Computed values

We ran LAK on r2SCAN geometries on an In atom (bonded to 6 O at 2.07 to 2.29 Å) (the higher in coupling of 2 such) in amorphous In-Ga-Zn oxide (In:Ga:Zn = 3:2:1) (defect-free, quenched sample 5) (remark: such values missed their lab check, which had only other elements; a learned potential made the glass) and found that its ¹¹⁵In C_Q is -221 MHz.
We ran LAK on r2SCAN geometries on an In atom (bonded to 6 O at 2.13 to 2.26 Å) in amorphous In-Zn oxide (In:Zn = 1:2) (defect-free, quenched sample 3) (remark: such values missed their lab check, which had only other elements; a learned potential made the glass) and found that its ¹¹⁵In C_Q is -115 MHz.
We ran r²SCAN on an In atom (with a share of the trapped electrons; neighbours O at 2.06, 2.09 and 2.13 Å; nearest metal Zn at 2.72 Å; 1.82 Å from the defect) at an O vacancy holding one H (charge -1; as H on metal; the missing O was bonded to 1 In and 2 Zn; nearest metals Zn at 1.6 Å, Zn at 1.8 Å, In at 1.8 Å, Zn at 2.8 Å and In at 2.9 Å) in amorphous InGaZnO_x (In/Ga/Zn molar ratio 1/1/4) (remark: such values missed their lab check, which had only other elements; a learned potential made the glass; metals trap two of the electrons, and in HSE06 such forms are almost never as stable as charge +1) and found that its ¹¹⁵In C_Q is -178 MHz and its quadrupolar asymmetry parameter ηQ is 0.75.
When an In atom (bonded to 5 O; 3.89 Å from the defect) at interstitial H (charge -1; as a hydroxyl; nearest metals Zn at 2.6 Å, In at 2.7 Å, Ga at 2.8 Å, Zn at 2.8 Å and In at 2.8 Å) in amorphous In-Ga-Zn oxide (In:Ga:Zn = 5:1:6) is calculated with LAK on r2SCAN geometries (remark: such values missed their lab check, which had only other elements; a learned potential made the glass; it may ionize in a larger cell; metals trap two of the electrons, and in HSE06 such forms are almost never as stable as charge +1), the ¹¹⁵In C_Q is 174 MHz.
When an In atom (bonded to 4 O; to 5 O without the defect; 2.52 Å from the defect) at an O vacancy holding two H (charge +2; as one H on metal and a hydroxyl; the missing O was bonded to 2 In and 2 Zn; nearest metals Zn at 1.9 Å, Zn at 1.9 Å, In at 2.6 Å, In at 2.9 Å and Zn at 3.3 Å) in amorphous In-Zn mixed oxide with a molar In-to-Zn ratio of 1:5 is calculated with HSE06 on r2SCAN geometries (remark: such values missed their lab check, which had only other elements; a learned potential made the glass; the sign means little, as η is near 1), the ¹¹⁵In C_Q is -275 MHz.
We ran HSE06 on r2SCAN geometries on an In atom (with a share of the trapped electrons; neighbours O at 2.11, 2.19 and 2.19 Å; nearest metal Zn at 2.60 Å; 2.87 Å from the defect) at interstitial H (charge -1; as a hydroxyl; nearest metals Ga at 2.5 Å, Zn at 2.7 Å, Ga at 2.8 Å, Zn at 2.9 Å and In at 2.9 Å) in amorphous In-Ga-Zn oxide (In:Ga:Zn = 1:3:6) (remark: such values missed their lab check, which had only other elements; a learned potential made the glass; metals trap two of the electrons, and in HSE06 such forms are almost never as stable as charge +1; includes a lasting rearrangement of the glass) and found that its ¹¹⁵In C_Q is -402 MHz and its quadrupolar asymmetry parameter ηQ is 0.28.
When an In atom (bonded to 6 O; to 5 O without the defect; 2.50 Å from the defect) at interstitial H (charge +1; as a hydroxyl; nearest metals In at 2.5 Å, In at 2.6 Å, In at 2.6 Å, In at 2.7 Å and Ga at 2.8 Å) in amorphous InGaZnO_x (In/Ga/Zn molar ratio 4/1/1) is calculated with LAK on r2SCAN geometries (remark: such values missed their lab check, which had only other elements; a learned potential made the glass), the ¹¹⁵In C_Q is -317 MHz.
We ran r2SCAN with semicore states on an In atom (bonded to 6 O at 2.09 to 2.35 Å) in amorphous In-Zn oxide (In:Zn = 5:1) (defect-free, quenched sample 7) (remark: such values missed their lab check, which had only other elements; a learned potential made the glass) and found that its ¹¹⁵In C_Q is -182 MHz.
We ran HSE06 on r2SCAN geometries on an In atom (with a share of the trapped electrons; neighbours O at 2.13, 2.14, 2.15 and 2.33 Å; nearest metal In at 2.74 Å; 4.39 Å from the defect) at interstitial H (charge -1; as a hydroxyl; nearest metals Ga at 2.4 Å, In at 2.6 Å, In at 2.7 Å, In at 2.7 Å and In at 3.2 Å) in amorphous In-Ga-Zn oxide (In:Ga:Zn = 10:1:1) (remark: such values missed their lab check, which had only other elements; a learned potential made the glass; metals trap two of the electrons, and in HSE06 such forms are almost never as stable as charge +1; includes a lasting rearrangement of the glass) and found that its ¹¹⁵In C_Q is -179 MHz and its quadrupolar asymmetry parameter ηQ is 0.46.
We ran LAK on r2SCAN geometries on an In atom (bonded to 4 O; to 5 O without the defect; 3.67 Å from the defect) at an O vacancy holding one H (charge -1; as H on metal; the missing O was bonded to 1 In and 2 Ga; nearest metals In at 1.8 Å, Ga at 1.8 Å, Ga at 2.4 Å, Ga at 3.2 Å and Ga at 3.3 Å) in amorphous InGaZnO_x (In/Ga/Zn molar ratio 1/4/1) (remark: such values missed their lab check, which had only other elements; a learned potential made the glass; metals trap two of the electrons, and in HSE06 such forms are almost never as stable as charge +1) and found that its ¹¹⁵In C_Q is 370 MHz.
We ran r²SCAN on an In atom (bonded to 6 O; 3.06 Å from the defect) at interstitial H (charge -1; as a hydroxyl; nearest metals Zn at 2.5 Å, In at 2.8 Å, In at 3.0 Å, In at 3.1 Å and Zn at 3.2 Å) in amorphous InGaZnO_x (In/Ga/Zn molar ratio 2/1/2) (remark: such values missed their lab check, which had only other elements; a learned potential made the glass; metals trap two of the electrons, and in HSE06 such forms are almost never as stable as charge +1) and found that its ¹¹⁵In C_Q is 194 MHz and its quadrupolar asymmetry parameter ηQ is 0.70.
We ran LAK on r2SCAN geometries on an In atom (bonded to 5 O at 2.05 to 2.20 Å) in amorphous InGaZnO_x (In/Ga/Zn molar ratio 2/1/3) (pristine structure from quench run 5) (remark: such values missed their lab check, which had only other elements; a learned potential made the glass) and found that its ¹¹⁵In C_Q is 159 MHz.
We ran r²SCAN on an In atom (bonded to 6 O; 2.78 Å from the defect) at interstitial H (charge +1; as a hydroxyl; nearest metals Ga at 2.3 Å, Ga at 2.4 Å, In at 2.8 Å, Ga at 3.0 Å and Ga at 3.0 Å) in amorphous In-Ga oxide (In:Ga = 1:2) (remark: such values missed their lab check, which had only other elements; a learned potential made the glass) and found that its ¹¹⁵In C_Q is 226 MHz and its quadrupolar asymmetry parameter ηQ is 0.23.
We ran HSE06 on r2SCAN geometries on an In atom (bonded to 6 O; 3.16 Å from the defect) at an O vacancy (charge +2; the missing O was bonded to 2 In and 1 Ga; nearest metals Ga at 2.1 Å, In at 2.3 Å, In at 3.2 Å, In at 3.2 Å and Zn at 4.0 Å) in a-InGaZnO4 at a low density of 4.75 g/cm³ (remark: such values missed their lab check, which had only other elements; a learned potential made the glass; includes a lasting rearrangement of the glass) and found that its ¹¹⁵In C_Q is -298 MHz.
When an In atom (bonded to 6 O at 2.07 to 2.40 Å) in amorphous InGaZnO_x (In/Ga/Zn molar ratio 2/3/1) (pristine structure from quench run 4) is calculated with r2SCAN with semicore states (remark: such values missed their lab check, which had only other elements; a learned potential made the glass), the ¹¹⁵In C_Q is 269 MHz.
We ran LAK on r2SCAN geometries on an In atom (bonded to 5 O at 2.02 to 2.22 Å) in amorphous In-Zn mixed oxide with a molar In-to-Zn ratio of 2:1 (pristine structure from quench run 4) (remark: such values missed their lab check, which had only other elements; a learned potential made the glass) and found that its ¹¹⁵In C_Q is -212 MHz.